Simulation summary

Task: estimate the r2SCAN+rVV10 result for ordinary Al–O bond in the vicinity of the interface of amorphous Al$_{2}$O$_{3}$ on amorphous InGa$_{3}$Zn$_{2}$O$_{8}$ (1.9 Å into the amorphous Al2O3 from interface 1, total charge 0, reaction: Al-O + H2 → Al-H + H-O) (remark: one path at one site in one model; the bonds that change differ from those named; not checked against measurements).
Answer: ΔE$_{IS}$ vs. neutral site + H$_{2}$(g) 1.54 eV and E$_{TS}$ relative to neutral site + H$_{2}$(g) 2.41 eV